First-principles data

aluminum nitride AlN [F-43m, cubic], in tension along [111], other stresses relaxed
functional: HSE06 on r²SCAN geometries
remark: the same calculation in r2SCAN missed its lab check
ideal tensile strength (estimated at r2SCAN's peak strain): 43.0 GPa